Calculated properties

WC gives Hf2 K1 O6 Y1 [P4/mmm, No. 123] (remark: doubtful: it includes the strain energy of another functional's geometry) an enthalpy of formation of -3.34 eV/atom.
PBEsol gives PtNi3Al4 [P4/mmm] a DOS near EF (about ±0.2 eV) of 0.414 states/eV per atom.